First-principles data

When Ni8PtGe2 (Immm) is calculated with r2SCAN, the states at the Fermi level is 0.85 per eV per atom. We ran r2SCAN on tetragonal ordered CaMg$_{0.8}$Zn$_{0.2}$ (No. 123) and found that its states at the Fermi level is 0.74 per eV per atom. We ran r2SCAN on hexagonal Sc$_2$Ni$_3$Cu (No. 194) and found that its states at the Fermi level is 0.51 per eV per atom. When monoclinic Sr$_3$ZnGe$_3$ (No. 12) is calculated with r2SCAN, the states at the Fermi level is 0.14 per eV per atom. We ran r2SCAN+rVV10 on monoclinic HfV$_2$Se$_6$ (No. 12) and found that its states at the Fermi level is 0.27 per eV per atom. When Sc2Zn3Ge (Fmmm) is calculated with r2SCAN, the states at the Fermi level is 0.46 per eV per atom. When La2Pd2Pt5Sb (P4/mbm) is calculated with r2SCAN, the states at the Fermi level is 0.27 per eV per atom. When trigonal Ti$_2$MnCo$_3$ (No. 164) is calculated with r2SCAN, the states at the Fermi level is 0.33 per eV per atom. When orthorhombic Sc$_6$Ag$_5$In (No. 65) is calculated with r2SCAN, the states at the Fermi level is 0.66 per eV per atom. We ran r2SCAN on YMn2Al5 (I4/mmm) and found that its states at the Fermi level is 0.31 per eV per atom. When orthorhombic Nb$_2$VW$_3$Mo$_6$ (No. 71) is calculated with r2SCAN, the states at the Fermi level is 0.44 per eV per atom. When Ba4PdIn (P21/m) is calculated with r2SCAN, the states at the Fermi level is 0.93 per eV per atom. We ran r2SCAN+rVV10 on monoclinic Rb$_3$PaU$_2$Te$_6$ (No. 12) and found that its states at the Fermi level is 0.29 per eV per atom. When YSc4Rh5 (P4/mmm) is calculated with r2SCAN, the states at the Fermi level is 0.33 per eV per atom. When tetragonal YPd$_5$In$_2$ (No. 139) is calculated with r2SCAN, the states at the Fermi level is 0.28 per eV per atom. When orthorhombic Y$_4$SnTe$_3$ (No. 65) is calculated with r2SCAN+rVV10, the states at the Fermi level is 0.36 per eV per atom. When Zr2Cu5Zn5 (Pmmm) is calculated with r2SCAN, the states at the Fermi level is 0.33 per eV per atom. We ran r2SCAN+rVV10 on Sr3Pt4Sb4 (Immm) and found that its states at the Fermi level is 0.28 per eV per atom. When orthorhombic HfZrCuGe$_4$ (No. 63) is calculated with r2SCAN, the states at the Fermi level is 0.26 per eV per atom. We ran r2SCAN on tetragonal FeCo$_2$Ni (No. 123) and found that its states at the Fermi level is 0.71 per eV per atom. We ran r2SCAN on tetragonal Sr$_2$RhPd$_3$In$_4$ (No. 115) and found that its states at the Fermi level is 0.50 per eV per atom. We ran r2SCAN on Pt5GeAs (P4/mmm) and found that its states at the Fermi level is 0.59 per eV per atom. We ran r2SCAN on tetragonal CaAg$_{12}$ (No. 139) and found that its states at the Fermi level is 0.31 per eV per atom. We ran r2SCAN on ZrTi4 (I4/m) and found that its states at the Fermi level is 1.18 per eV per atom. We ran r2SCAN on Sc5MgAl4 (P4/mmm) and found that its states at the Fermi level is 0.48 per eV per atom. We ran r2SCAN on orthorhombic Ca$_2$PtCu$_2$ (No. 71) and found that its states at the Fermi level is 0.45 per eV per atom. We ran r2SCAN on La3Au4Si2 (C2/m) and found that its states at the Fermi level is 0.31 per eV per atom. When tetragonal YFe$_2$Al$_2$C (No. 123) is calculated with r2SCAN, the states at the Fermi level is 0.40 per eV per atom. We ran r2SCAN on Y3Rh5B2 (P4/mbm) and found that its states at the Fermi level is 0.35 per eV per atom. We ran r2SCAN on orthorhombic CaAu$_2$In$_3$ (No. 26) and found that its states at the Fermi level is 0.31 per eV per atom. We ran r2SCAN on monoclinic Pd$_2$O$_3$ (No. 12) and found that its states at the Fermi level is 0.15 per eV per atom. When hexagonal HfTiCSe (No. 187) is calculated with r2SCAN, the states at the Fermi level is 0.23 per eV per atom.